Simulation summary

- monoclinic HfO2 (P21/c), C on O's site next to interstitial Li, charge 0, spin 1/2, on the O site with 4 Hf at a mean 2.20 Å, about C1 symmetry, nucleus: O with 3 Hf at 2.07 to 2.17 Å and 1 Li at 2.08 Å, 2.79 Å from the atom with the most spin: r²SCAN on HSE06 geometries C_Q(¹⁷O) 1.10 MHz, atomic spin population (Voronoi partitioning) 0.021 electrons
- θ-alumina, V_Al-N_O pair, charge +3, spin 1/2, on the Al site with 4 O at a mean 1.77 Å and the O site with 3 Al at a mean 1.83 Å, about Cs symmetry, nucleus: O with 4 Al at 1.82 to 2.03 Å, 3.23 Å from the atom with the most spin: r²SCAN on HSE06 geometries C_Q(¹⁷O) -0.87 MHz, atomic spin population (Voronoi partitioning) 0.004 electrons
- carbon (C) (Fd-3m, cubic), O_C-B_C pair, charge 0, spin 1/2, about Cs symmetry, nucleus: O with 2 C at 1.48 Å and 1 B at 1.58 Å, part of the defect, 2.1 Å from the atom with the most spin: r²SCAN on HSE06 geometries C_Q(¹⁷O) 11.5 MHz, atomic spin population (Voronoi partitioning) 0.090 electrons
- zircon-type hafnium silicate, Y_Hf-F_O pair, charge +1, spin 1/2, about Cs symmetry, nucleus: O with 1 Si at 1.61 Å, 1 Y at 2.20 Å and 1 Hf at 2.23 Å, 2.98 Å from the atom with the most spin, mean of 2 alike: DD-PBE0 on HSE06 geometries (remark: the sign means little, as η is near 1) C_Q(¹⁷O) -2.45 MHz
- cubic yttrium oxide, Ge_Y-Ca_Y pair, charge +2, spin 1, on the Y site with 6 O at a mean 2.28 Å and the Y site with 6 O at a mean 2.28 Å, about C1 symmetry, nucleus: O with 2 Y at 2.24 to 2.29 Å and 1 Ca at 2.38 Å, with the most spin: r²SCAN on HSE06 geometries C_Q(¹⁷O) -14.2 MHz, atomic spin population (Voronoi partitioning) 0.793 electrons
- HfZrO4 (Pc), C on O's site next to F on O's site, polar orthorhombic phase, Hf and Zr in alternate (001) planes, charge 0, spin 1/2, on the O site with 1 Hf and 2 Zr at a mean 2.11 Å and the O site with 2 Hf and 2 Zr at a mean 2.19 Å, about C1 symmetry, nucleus: O with 2 Hf at 2.12 to 2.23 Å and 2 Zr at 2.15 to 2.27 Å, 2.55 Å from the atom with the most spin: r²SCAN on HSE06 geometries (remark: this charge is never the stable one) C_Q(¹⁷O) -1.15 MHz, atomic spin population (Voronoi partitioning) 0.057 electrons
- monoclinic zirconia (P21/c, monoclinic), Nb_Zr-F_O pair, charge 0, spin 1, on the O site with 3 Zr at a mean 2.09 Å, about C1 symmetry, nucleus: O with 2 Zr at 2.04 to 2.07 Å and 1 Nb at 2.13 Å, 2.13 Å from the atom with the most spin: r²SCAN on HSE06 geometries C_Q(¹⁷O) 0.58 MHz, atomic spin population (Voronoi partitioning) 0.034 electrons
- hexagonal lanthanum oxide, V_La-N_O pair, charge -3, spin 1/2, on the O site with 6 La at a mean 2.73 Å, about C1 symmetry, nucleus: O with 3 La at 2.28 to 2.31 Å, 3.44 Å from the atom with the most spin, mean of 2 alike: PBEsol on HSE06 geometries (remark: the sign means little, as η is near 1) C_Q(¹⁷O) 1.00 MHz
- magnesium oxide (MgO) (Fm-3m, cubic), Na_Mg-Li_Mg pair, charge -1, spin 1/2, about Cs symmetry, nucleus: O with 4 Mg at 2.00 to 2.05 Å, 1 Li at 2.11 Å and 1 Na at 2.20 Å, 3.27 Å from the atom with the most spin: r²SCAN on HSE06 geometries (remark: HSE06, which gave the structure, may spread the hole too far) C_Q(¹⁷O) 1.08 MHz, atomic spin population (Voronoi partitioning) 0.072 electrons
- alpha-quartz silica, S_O-Al_Si pair, charge 0, spin 1/2, about C1 symmetry, nucleus: O with 1 Si at 1.59 Å and 1 Al at 1.71 Å, 2.85 Å from the atom with the most spin: r²SCAN on HSE06 geometries C_Q(¹⁷O) -3.02 MHz, atomic spin population (Voronoi partitioning) 0.059 electrons
- zircon (ZrSiO4), V_O-La_Zr pair, charge 0, spin 1/2, about Cs symmetry, nucleus: O with 1 Si at 1.61 Å and 2 Zr at 2.22 to 2.26 Å, 1.61 Å from the atom with the most spin: r²SCAN on HSE06 geometries (remark: this charge is never the stable one) C_Q(¹⁷O) 3.26 MHz, atomic spin population (Voronoi partitioning) 0.088 electrons
- anatase titanium dioxide (I41/amd, tetragonal), vanadium substituting for Ti, charge 0, spin 1/2, about Cs symmetry, nucleus: O with 1 V at 1.77 Å and 2 Ti at 2.05 to 2.07 Å, 1.77 Å from the atom with the most spin: r²SCAN on HSE06 geometries C_Q(¹⁷O) -1.43 MHz, atomic spin population (Voronoi partitioning) -0.045 electrons